First-principles data

## Al2AuZr2 [P4/mbm]
EAM (force field) results
remark: without LO-TO splitting
ω_max(Γ): 314 1/cm

## In2La3Mg3Pd [P-62m]
r2SCAN results
calculated E_gap: 0.00 eV